DFT results

At the PET-OMat-S (machine-learned potential) level, L12 PtNi<sub>3</sub> shows a lowest optical phonon at the zone centre (negative if imaginary) of 152.8 cm⁻¹.
At the PET-OMat-S (machine-learned potential) level, LaYGa<sub>2</sub>O<sub>6</sub> (P4/mmm, No. 123) shows a lowest optical phonon at the zone centre (negative if imaginary) of -234.6 cm⁻¹.
At the DFT (PBEsol) level, Li<sub>3</sub>Ga (Fm-3m, No. 225) shows a lowest optical phonon at the zone centre (negative if imaginary) of 207.0 cm⁻¹.
At the PW91 level, WGa<sub>3</sub> (I4/mmm, No. 139) shows a lowest optical phonon at the zone centre (negative if imaginary) of 96.85 cm⁻¹.
At the rigid-ion Morse (force field) level, Ruddlesden-Popper barium orthostannate (I4/mmm, No. 139) (under biaxial strain of -1.2% in the (001) plane) shows a lowest optical phonon at the zone centre (negative if imaginary) of 88.05 cm⁻¹.
According to DFT (PBEsol), Hg<sub>3</sub>Sb (Pmm2, No. 25) (with the lattice vectors of Ag<sub>3</sub>Sb) has a lowest optical phonon at the zone centre (negative if imaginary) of 41.13 cm⁻¹.
At the DFT (PBEsol) level, GeSiN<sub>2</sub>O (Cc, No. 9) shows a lowest optical phonon at the zone centre (negative if imaginary) of 163.9 cm⁻¹, a mean electronic relative permittivity of 3.712 and a long-wavelength refractive index (mean over directions) of 1.927.
At the MACE-MPA-0 (machine-learned potential) level, θ-TaN (P-6m2) (-2% biaxial strain in the (0001) plane) shows a lowest optical phonon at the zone centre (negative if imaginary) of 431.7 cm⁻¹.
At the PET-OMat-S (machine-learned potential) level, Rb<sub>5</sub>AgTe<sub>3</sub> (P-62m, No. 189) shows a lowest optical phonon at the zone centre (negative if imaginary) of 16.12 cm⁻¹.
According to MACE-MPA-0 (machine-learned potential), AuAlGa (F-43m) has a lowest optical phonon at the zone centre (negative if imaginary) of 148.9 cm⁻¹.
At the DFT (PBE) level, nickel monophosphide (NiP) (P6<sub>3</sub>/mmc, No. 194) shows a lowest optical phonon at the zone centre (negative if imaginary) of 101.3 cm⁻¹.
At the MACE-MPA-0 (machine-learned potential) level, Ca2FeSnO6 (P4/mmm) shows a lowest optical phonon at the zone centre (negative if imaginary) of -114.8 cm⁻¹.
According to DFT (PBEsol), PSbO<sub>4</sub> (Cmmm, No. 65) has a lowest optical phonon at the zone centre (negative if imaginary) of 83.74 cm⁻¹.
At the DFT (PBE) level, In<sub>2</sub>PAs (P3m1, No. 156) shows a lowest optical phonon at the zone centre (negative if imaginary) of 43.76 cm⁻¹.
At the DFT (r2SCAN) level, W2PtNi (Pmmm) (+1.5% biaxial strain in the (001) plane) shows a lowest optical phonon at the zone centre (negative if imaginary) of 72.40 cm⁻¹.
According to PBE+D3(BJ), gallium arsenide (GaAs) (P6<sub>3</sub>/mmc, No. 194) (with the lattice vectors of AlAs) has a lowest optical phonon at the zone centre (negative if imaginary) of 108.0 cm⁻¹.
According to PBE+D3(BJ), Ga4Te2SeS (P3m1) (-1.2% biaxial strain in the (0001) plane) has a lowest optical phonon at the zone centre (negative if imaginary) of 19.35 cm⁻¹.
At the PET-MAD-S 1.6 (machine-learned potential) level, Be<sub>2</sub>Cd<sub>4</sub>SeTe<sub>5</sub> (Pmm2, No. 25) shows a lowest optical phonon at the zone centre (negative if imaginary) of 28.39 cm⁻¹.
At the SevenNet-0+D3(BJ) (machine-learned potential) level, lanthanum scandate (LaScO<sub>3</sub>) (I4/mcm, No. 140) shows a lowest optical phonon at the zone centre (negative if imaginary) of -169.6 cm⁻¹.
At the MACE-MPA-0 (machine-learned potential) level, Sn2ZrTiO6 (P4mm) shows a lowest optical phonon at the zone centre (negative if imaginary) of -25.93 cm⁻¹.
At the DFT (LDA) level, ScPbPBr<sub>2</sub> (P-6m2, No. 187) (at 1.5 GPa) shows a lowest optical phonon at the zone centre (negative if imaginary) of -131.5 cm⁻¹.
At the DFT (PBEsol) level, CuCNSe (R3m, No. 160) shows a lowest optical phonon at the zone centre (negative if imaginary) of 121.6 cm⁻¹, a mean electronic relative permittivity of 5.017, a long-wavelength refractive index (mean over directions) of 2.240 and a birefringence (extraordinary less ordinary index) of 0.442.
At the PET-OMAD-S (machine-learned potential) level, Li<sub>6</sub>PBi (P-6m2, No. 187) (under biaxial strain of -0.75% in the (0001) plane) shows a lowest optical phonon at the zone centre (negative if imaginary) of 78.42 cm⁻¹.
According to MACE-MPA-0 (machine-learned potential), AlB2-type vanadium diboride (P6/mmm, No. 191) (under biaxial strain of -2% in the (0001) plane) has a lowest optical phonon at the zone centre (negative if imaginary) of 447.9 cm⁻¹.
At the DFT (PBE) level, LiInO2 (P4/mmm) shows a lowest optical phonon at the zone centre (negative if imaginary) of -396.3 cm⁻¹.
According to PET-OMAD-S (machine-learned potential), W<sub>2</sub>MoO<sub>9</sub> (Cmmm, No. 65) has a lowest optical phonon at the zone centre (negative if imaginary) of -306.1 cm⁻¹.
According to DFT (PBEsol), Al2O3 (R3m) (+1.2% uniaxial strain along [0001]) has a lowest optical phonon at the zone centre (negative if imaginary) of 224.1 cm⁻¹.
At the vdW-DF2 level, cubic barium stannate shows a lowest optical phonon at the zone centre (negative if imaginary) of 104.6 cm⁻¹.
At the PET-OMat-S (machine-learned potential) level, epsilon-iron shows a lowest optical phonon at the zone centre (negative if imaginary) of 257.4 cm⁻¹.
According to DFT (PBE), ZrCo<sub>2</sub> (Fd-3m, No. 227) has a lowest optical phonon at the zone centre (negative if imaginary) of 99.25 cm⁻¹.
At the SevenNet-0 (machine-learned potential) level, Sr3ZrTi2O9 (P-3m1) shows a lowest optical phonon at the zone centre (negative if imaginary) of -63.34 cm⁻¹.
At the DFT (LDA) level, MoNi (P4/mmm, No. 123) (under biaxial strain of +0.8% in the (001) plane) shows a lowest optical phonon at the zone centre (negative if imaginary) of 183.2 cm⁻¹.